{"formula": "PtZn2Al6", "sg": "Immm", "xc": "r2SCAN meta-GGA", "E_f [eV/atom]": -0.35}
{"formula": "Nb4VW5", "sg": "No. 123", "xc": "r2SCAN meta-GGA", "E_f [eV/atom]": -0.02}
{"formula": "K3U2PuS6", "sg": "No. 12", "xc": "r2SCAN+rVV10", "E_f [eV/atom]": -1.85}
{"formula": "Fe2AlSi", "sg": "P4/mmm", "xc": "r2SCAN meta-GGA", "E_f [eV/atom]": -0.25}
{"formula": "RbNp(PO4)2", "sg": "No. 12", "xc": "r2SCAN meta-GGA", "E_f [eV/atom]": -2.68}
{"formula": "Zr4CoPt", "sg": "I422", "xc": "r2SCAN meta-GGA", "E_f [eV/atom]": -0.48}
{"formula": "Ce2RhIr", "sg": "No. 11", "xc": "r2SCAN meta-GGA", "E_f [eV/atom]": -0.84}
{"formula": "La4Cd2TlIn", "sg": "No. 166", "xc": "r2SCAN meta-GGA", "E_f [eV/atom]": -0.50}
{"formula": "Bi3SbS6", "sg": "No. 36", "xc": "r2SCAN+rVV10", "E_f [eV/atom]": -0.33}
{"formula": "LaAg2Bi2", "sg": "No. 63", "xc": "r2SCAN+rVV10", "E_f [eV/atom]": -0.53}
{"formula": "Rb2MnInBr6", "sg": "No. 225", "xc": "r2SCAN+U+rVV10", "E_f [eV/atom]": -1.42}
{"formula": "MgMn2(PO4)2", "sg": "No. 15", "xc": "r2SCAN+U", "E_f [eV/atom]": -2.57}